DFT results

We ran G0W0 from r²SCAN (with r²SCAN's spin-orbit coupling added) on BaCl6Pb2 (P31c) and found that its calculated G0W0+SOC direct band gap is 4.73 eV and its calculated energy difference between the lowest direct and fundamental quasiparticle gaps (G₀W₀ including spin–orbit coupling) is 0.03 eV.
When AsAuNa2 (Cmcm) is calculated with HSEsol, the calculated energy gap is 0.68 eV.
When gamma-O2Te is calculated with HSE06, the net magnetization is 0.00 μB per atom.
When GeMn (P6_3/mmc) (NM calculation) is calculated with r2SCAN, the mean atomic volume is 13.2 Å³/atom.
When ClNa (phase not stated) is measured, the formation enthalpy is -411 kJ/mol, or -2.13 eV/atom (from Born-Haber cycle sum). We ran r2SCAN on B2 ClNa (Pm-3m) and found that its E_form is -1.94 eV/atom.
We ran r²SCAN+rVV10 on Al3LiP2Se2 (P-4m2) and found that its net magnetization is 0.00 μB per atom.
When Ba2O6SrW (Fm-3m) is calculated with HSE06, the calculated direct gap E_g^dir is 4.29 eV.
When As2EuIr2 (I4/mmm) is calculated with PBE, the E_form is -0.62 eV/atom.
When Ba2NiSnO6 (Fm-3m) is calculated with r2SCAN, the E_form is -2.03 eV/atom.
When Ca4LaLi12 (P-6m2) is calculated with r2SCAN, the net magnetization is 0.00 μB per atom.
When Na2O2Pt (Immm) is calculated with PBE, the E_form is -1.09 eV/atom.
When Ba2CoO6Sb (C2/c) is calculated with r²SCAN+U, the calculated density is 6.89 g/cm^3 and the signed distance to the hull of all other phases (positive above) is 7 meV atom⁻¹.
When Cl6Cs2Mo (I4/mmm) is calculated with r²SCAN+rVV10, the net magnetization is 0.00 μB per atom.
When CdHgP2S6 (P-31c) is calculated with HSE06, the calculated energy gap is 2.26 eV.
We ran r²SCAN+rVV10 on In2O7SrTa2 (I4/mmm) and found that its calculated density is 7.31 g/cm^3, its signed distance to the hull of all other phases (positive above) is 150 meV atom⁻¹ and its crystal binding energy relative to isolated atoms is 6.28 eV/atom.
When Ni3PtSi2 (P-62m) (NM calculation) is calculated with r2SCAN, the shear modulus is 61 GPa and the Young's modulus is 168 GPa.